near-interfacial oxygen vacancy in the SiO2/Si(110) system, 2-coordinated site (all Si) in amorphous SiO2, 0.2 Å away from interface 1 by r²SCAN (remark: one site in one model; one charge is only metastable; not converged with the cell's size; the same calculation in HSE06 missed its lab check) → transition level above valence band of Si (+2/+1) -0.16 eV, transition level above valence band of Si (+2/0) -0.95 eV
near-interfacial oxygen vacancy in the HfO2/Si(001) system, 2.7 Å into the amorphous HfO2 film, measured from interface 1 (top (001) surface of Si in contact with HfO2), site with 3-fold coordination to Hf by TASK (remark: one site in one model; one charge is only metastable; a nearby site is lower; a lower state of another sort isn't counted; not converged with the cell's size; a lower structure may be missing; the same calculation in HSE06 missed its lab check) → transition level above valence band of Si (+2/+1) 1.59 eV, transition level above valence band of Si (+2/0) 1.44 eV
interstitial H near the interface of HfO2/SiO2 on Si(110), 1.7 Å into the amorphous SiO2 from interface 4, the lower (110) face of Si against SiO2, bonded to 1 O at charge +1, bonded to 2 Hf at charge -1 by HISS (remark: one site in one model; its depth differs with its charge; the same calculation in HSE06 missed its lab check) → transition level above valence band of Si (+1/-1) 1.12 eV
H_i close to the Si(001)–Si4O5N2 boundary, interface 2, 0.9 Å deep in Si, 1 bonded N neighbours when charged +1, 1 bonded Si when charged -1 by TASK (remark: one site in one model; a metastable level in HSE06; the same calculation in HSE06 missed its lab check) → transition level above valence band of Si (+1/0) 0.79 eV
an O vacancy near the interface of Hf0.5Zr0.5O2/SiO2 on Si(001), 4.7 Å into the amorphous Hf0.5Zr0.5O2 from interface 3, the second interface of SiO2 with Hf0.5Zr0.5O2, at a site bonded to 2 Hf + 1 Zr by HISS (remark: one site in one model; one charge is only metastable; the glass itself may hold the carrier; includes a wider rearrangement of the stack; not converged with the cell's size; a lower structure may be missing; the same calculation in HSE06 missed its lab check) → transition level above valence band of Si (+2/+1) 1.48 eV
near-interfacial oxygen vacancy in the Si2N2O/Si(001) system, 2-coordinated site (all Si) in amorphous Si2N2O, 2.8 Å away from interface 2 by HSE (remark: one site in one model; a metastable level; this method missed its lab check) → transition level above valence band of Si (+2/+1) 0.70 eV, transition level below conduction band of Si (+2/+1) 0.43 eV, transition level above valence band of amorphous Si2N2O (+2/+1) 2.38 eV, transition level below conduction band of amorphous Si2N2O (+2/+1) 2.63 eV
N vacancy with added 2 H near the interface of Si3N4 on Si(001), distance from interface 1 into the Si: 0.1 Å by HISS (remark: one site in one model; the same calculation in HSE06 missed its lab check) → transition level above valence band of Si (+1/0) 0.65 eV
a Si dangling bond (backed by two Si and one O) near the interface of Al2O3/SiO2 on Si(001), 0.6 Å into the Si from interface 1, the upper (001) face of Si against SiO2 by TASK (remark: one site in one model; the same calculation in HSE06 failed its lab check) → transition level above valence band of Si (0/-1) 0.96 eV